DFT results

| compound | case | theory | remark | result |
|---|---|---|---|---|
| MgZnO2 (Pmc21) with F on 1.56% of the O sites (6.6×10²⁰ cm⁻³) | ordered alloy, periodic array of neutral dopants, site beside 2 Mg and 2 Zn, at the undoped r2SCAN lattice, site symmetry m, no spin-orbit coupling | r²SCAN | the same calculation in HSE06 missed its lab check; another form is close in energy, and other methods may prefer it | EF − EV 3.337 eV; upward shift of the absorption onset energy 0.686 eV; electron optical mass 0.445 m_0; bare plasma frequency ωp 1.43 eV |
| α-quartz SiO2(0001), geminal silanol density 9.7 nm⁻², loaded with 2.8 nm⁻² HCl | one impact of a neutral 25 eV Ar atom, incident along the normal, on a line that passes 1.88 Å from Cl 2.1 Å above the top and 0.48 Å from H 0.6 Å above the top, slab at 0 K, depths below the host's highest atom, negative above it | r2SCAN molecular dynamics | one trajectory, not a mean | distance between the projectile and the closest atom at time 39 fs 1.78 Å; distance between the projectile and the closest atom at time 41.3 fs 1.74 Å; distance between the projectile and the closest atom at time 87.5 fs 2.27 Å; distance between the projectile and the closest atom at time 157.7 fs 2.32 Å; distance between the projectile and the closest atom at time 232.4 fs 2.79 Å; distance between the projectile and the closest atom at time 324.6 fs 3.51 Å |
| (Be, Ge) co-doped layered hexagonal GaN with 12.5% Be and 12.5% Ge on the cation sites, layers held flat | zero stress, one Ga36Be6Ge6N48 special quasirandom structure (SQS) | LDA | not checked against measurements | relative energy (wurtzite phase = 0) 452.2 meV per formula unit |
| V-doped 3C-SiC (F-43m) with 3.12% of the C sites substituted (1.5×10²¹ cm⁻³) | ordered neutral dopants, r2SCAN lattice parameters of the pristine host, site symmetry 3m, spin-orbit coupling neglected | HSE06 on r2SCAN geometries | not checked against measurements; the valence band edge is ill-defined | theoretical second-lowest minority-spin impurity band in the forbidden gap, mean energy relative to the valence band edge 1.04 eV; theoretical E_min − E_VBM of the second-lowest minority-spin in-gap impurity band 0.96 eV; theoretical top of the second-lowest minority-spin impurity band in the band gap, measured from the valence-band maximum 1.07 eV; filling of the second-lowest minority-spin impurity band in the gap 100 %; V weight of the second-lowest minority-spin in-gap impurity band 40 %; weight of the second-lowest minority-spin in-gap impurity band on the atoms neighboring V 25 % |